Computed values

* Zr4CO in Pnc2: DFT (r2SCAN) (remark: metallic, and in good metals electrons carry most of the heat) electronic thermal conductivity κ_e at 300 K estimated using the Wiedemann-Franz law 4.9 W/m-K, bulk modulus divided by modulus of rigidity 2.07, speed of longitudinal sound waves 6.33 km/s, transverse elastic wave velocity v_t 3.43 km/s, mean acoustic wave velocity 3.83 km/s, θ_D 448 K, theoretical minimum κ_L 1.1 W/m-K
* YScO3 in Ibca: hybrid DFT (HSE06) computed band gap 5.62 eV [observed: YScO3 (amorphous): band gap 6.0 eV (film)]
* La5Sn3Se in P63/mcm: DFT (r2SCAN) density of states at the Fermi energy 0.47 per eV per atom
* Au13Cu2 in P-1: DFT (r2SCAN) average Bader volume per Cu atom 11.6 Å^3, average Bader volume per Au atom 17.6 Å^3
* Ga2Pd4Y3 in C2/m: DFT (r2SCAN) reflectivity at 450 nm 44 %, reflectivity at 550 nm 54 %, reflectivity at 633 nm 62 %, reflectivity at 650 nm 63 %
* Zn2PdSrGe in Imm2: DFT (r2SCAN) position of the reflectivity dip 660 nm, reflectivity at the dip 55 %
* U3K4Si4O17 in C2/m: r2SCAN+U shifted to the HSE06 gap b-axis refractive index at 589 nm 1.67, index of refraction for 589 nm light polarized perpendicular to the bc-plane 1.71, refractive index for 589 nm light polarised parallel to the c-axis 1.85
* ZnCd2TeO6 in R3: DFT (r2SCAN) effective mass of holes in the a–b plane 2.3 m0, m_h* along c 4.0 m0